an index that was given by hand run on PoO2 [Fm-3m], gap: HSE06, wavelength: 193, period: 100, width: 30, height: 150 (remark: with an index that was given by hand) finished: ER of the wire-grid polarizer (WGP) at 193 nm = 28.6 dB, WGP transmittance at 193 nm = 31 %, film RI at 193 nm = 2.87, film extinction coefficient at 193 nm = 2.50
Meep, on r2SCAN run on SmMgTl [P-62m] finished: ER of the wire-grid polarizer (WGP) at 193 nm = 8.1 dB, WGP transmittance at 193 nm = 26 %